formula & symmetry & system & theory & remark & defect formation enthalpy ΔH_f [eV] \\
\hline
monoclinic Al2 As8 Ga1 In5 & Pm, monoclinic & neutral v_In center (site 1 of 5), 32-atom cell, from the pure elements & LDA & doubtful: it includes the strain energy of another functional's geometry & 3.43 \\